1. non-crystalline In–Ga–Zn oxide with [In]:[Ga]:[Zn] = 5:1:3, O atom (bonded to 1 Ga and 2 Zn; 2.74 Å from the defect) at interstitial H (charge -1; as H on metal; nearest metals Zn at 1.6 Å, Zn at 1.7 Å, Zn at 2.9 Å, In at 2.9 Å and Ga at 3.0 Å): DFT-r2SCAN (remark: such values missed their lab check; a learned potential made the glass; usually not the lowest form at this charge; the sign means little, as η is near 1) nuclear quadrupole coupling constant C_Q of ¹⁷O -4.64 MHz, EFG asymmetry parameter η 0.97